{"formula": "amorphous ZrSiO4 network", "case": "one He atom, at one cell's lowest site, centred 2.53 Å from the nearest atom of the undisturbed glass, closest contact He to O 2.56 Å, at rest", "xc": "r2SCAN+rVV10", "remark": "a learned potential made the glass", "net charge on the He atom by Bader partitioning [e]": -0.02, "greatest distance moved by any atom of the glass [Å]": 0.04, "strain energy E_strain of the host glass [eV]": 0.00}
{"formula": "BN", "sg": "F-43m", "case": "interstitial He at the coherent twin boundary on (111), a rotation twin, charge 0", "xc": "r2SCAN", "net atomic charge of He from Bader analysis, lowest-energy site in the fault [e]": -0.08, "nearest-neighbour distance of He at the lowest-energy site in the fault [Å]": 1.673, "net atomic charge of He from Bader analysis, far from the fault [e]": -0.09, "dNN(He) far from the fault [Å]": 1.621, "defect relaxation volume away from the fault, in the bulk-like region [Å^3]": 4.1}